First-principles data

LiRuC2O6 (R-3) was studied in HSE06, where its wavenumber of the lowest-lying optical phonon at the Brillouin zone centre (negative if imaginary) equals 219.6 cm⁻¹.
PbLi$_{2}$GeSe$_{4}$ (I$\bar{4}$2m, no. 121) was studied in r2SCAN, where its wavenumber of the lowest-lying optical phonon at the Brillouin zone centre (negative if imaginary) equals -35.60 cm⁻¹.